Simulation summary

1. reconstructed OH-terminated amorphous InGaZnO4 surface with 0.9 HCl/nm² added, recoil ejection of InCl from the surface, InCl with 5 In-O bonds to the surface given a translational kick straight out along the normal, its In starting 1.94 Å under the highest atom, in a 1.16 nm² cell at 0 K: r²SCAN molecular dynamics (remark: not checked against measurements; may be off, as the trajectory didn't conserve energy well; it passes close to another atom; a learned potential made the glass; the threshold for a recoil of one of its atoms alone could be quite different) recoil energy threshold for removal of In as InCl(OH)2 9.61 eV
2. rearranged form of bare β-Ga2O3(010), recoil ejection of Ga from the surface, kick along the outward normal to the Ga atom, which has 4 Ga-O bonds to the surface and lies 0.29 Å below the highest atom, 1.37 nm² cell at 0 K: r²SCAN molecular dynamics (remark: not checked against measurements; it probably comes clear as an ion, and the cost of making it neutral is counted) recoil energy threshold 13.9 eV, ratio of the threshold recoil energy T_th to the fixed-atom removal energy E_rem 1.24